the transition state of the gas-phase ligand exchange WH2Cp2 + Al(CH3)3 → WH(CH3)Cp2 + AlH(CH3)2, singlet path; ωB97X-D3(BJ); bond-breaking W···H distance: 2.52 Å; Mayer bond order (MBO) of the W–H bond being broken: 0.26; bond-breaking Al···C distance: 2.06 Å; Mayer bond order (MBO) of the Al–C bond being broken: 0.76; W···C separation in the nascent bond: 2.92 Å; Mayer bond order of the forming W-C bond: 0.37
polar o-phase (Pca21) Hf₀.₅Zr₀.₅O₂ (010) film with 6 layers of metal ions and vacuum on both sides, [001] polar axis, layer-by-layer Hf/Zr ordering, biaxial strain ε = +1.5%, adsorbate-free; PBEsol in Quantum ESPRESSO on r2SCAN+rVV10 geometries (remark: not checked against measurements; it may have no barrier to the lower form; only metastable); surface energy (mean of both faces, relative to the equally strained crystal): 1.73 J m⁻²